ZnSnSb2 (space group R3m), temperature: 300 | a constant relaxation time in r2SCAN with spin-orbit coupling | undoped Seebeck coefficient at 300 K: -13 μV/K
CdGa6GeAs8 (space group F-43m), temperature: 300 | a constant relaxation time in r2SCAN with spin-orbit coupling | undoped Seebeck coefficient at 300 K: -30 μV/K
Na2Hg2Te3 (space group R-3m), temperature: 300 | a constant relaxation time in r2SCAN with spin-orbit coupling | undoped Seebeck coefficient at 300 K: -82 μV/K